Simulation summary

CoAu₂NiIn [#156]
functional: GGA-PBEsol
enthalpy of formation: 0.27 eV atom⁻¹

Y₂Ni₄AlSi₃ [#115], under biaxial strain of +0.8% in the (001) plane
functional: r²SCAN
out-of-plane strain normal to (001): -0.834 %

Cd₃ZnS₂Te₂ [#160], under biaxial strain of -0.5% in the (0001) plane
functional: GGA-PBEsol
ΔE vs. the undeformed cell: 0.400 meV/atom
average of the two in-plane principal stresses (tension taken as positive): -0.460 GPa

Sc4Sb2SiP [P-3m1]
functional: HSE06
theoretical band gap: 0.00 eV

Au₃AsSe₃ [#161]
functional: r²SCAN
theoretical Eg (direct): 1.540 eV

C₁₄H₁₄N₄O₆ [#2], under an applied pressure of 1 GPa
functional: HSE06+D3
maximum distance from N to its first-shell neighbors: 1.109 angstrom
volumetric strain: -5.067 %

ZrSi₅C₆ [#115]
functional: PET-MAD-S 1.6 (machine-learned potential)
lowest q = 0 optical phonon frequency ν_opt (minus sign if imaginary): 118.5 cm⁻¹

Zn₂GeSiN₄ [#121]
functional: PET-OMat-S (machine-learned potential)
bulk modulus: 179 GPa